DFT-HSE06 predicts that Ag3RbSe2 in C2/m has an avg. distance from Rb to its 20 NNs of 4.046 angstrom.